Calculated properties

As2 Ba3 O1 Zn1 in #123, under an applied pressure of 0.5 GPa by DFT-r2SCAN => dilatation ΔV/V -1.464 %
Bi2 Ge2 Te5 in #8, (100) plane strained biaxially by -0.8% by WC => theoretical energy gap 0.15 eV